Computed values

TaAs (space group I41md), free-standing 1.64 nm diameter [100] nanowire, 42 atoms per repeat, as Ta21As21, 300 K, current along the wire | PBEsol on rescaled r2SCAN geometries (remark: not checked against measurements; partly reconstructed from the ideal cut; functionals differ widely on its moments; its moments gain little, and may vanish with more k-points; the k-mesh may miscount a channel) | ballistic conductance (Fermi level shifted by -0.2 eV) 4.89 G₀ | ballistic conductance (Fermi level shifted by -0.1 eV) 4.37 G₀ | ballistic conductance (Fermi level shifted by +0.1 eV) 4.46 G₀ | ballistic conductance (Fermi level shifted by +0.2 eV) 4.64 G₀
iridium (Ir) (space group Fm-3m), freestanding 1.23-nm-diameter nanowire oriented along the [100] direction, 32 atoms per unit cell, T = 300 K, transport along the wire axis | RPBE on rescaled r2SCAN geometries (remark: not checked against measurements) | ballistic conductance 15.5 G₀ | ballistic conductance per cross-sectional area 0.991 ×10¹⁵ S/m² | ratio to the bulk's ballistic conductance per area 0.493 | ratio to the bulk's conductivity (at the same constant relaxation time) 0.224
tungsten silicide (WSi2) (space group I4/mmm), freestanding 0.95-nm-diameter nanowire oriented along the [110] direction, wire stoichiometry W8Si16, 24 atoms in the 1D unit cell, temperature 300 K, axial current flow | r2SCAN meta-GGA (remark: not checked against measurements; partly reconstructed from the ideal cut) | ballistic conductance 2.69 G₀ | ballistic conductance per cross-sectional area 0.294 ×10¹⁵ S/m² | ratio to the bulk's ballistic conductance per area 2.24 | ratio to the bulk's conductivity (at the same constant relaxation time) 1.06
tantalum monophosphide (TaP) (space group I4_1md), freestanding 0.49-nm-diameter nanowire oriented along the [100] direction, wire stoichiometry Ta2P2, 4 atoms in the 1D unit cell, temperature 300 K, axial current flow | PBEsol + non-self-consistent spin-orbit coupling on rescaled r2SCAN geometries (remark: not checked against measurements) | ballistic conductance (Fermi level shifted by -0.2 eV) 2.06 G₀ | ballistic conductance (Fermi level shifted by -0.1 eV) 2.29 G₀ | ballistic conductance (Fermi level shifted by +0.1 eV) 0.966 G₀ | ballistic conductance (Fermi level shifted by +0.2 eV) 1.01 G₀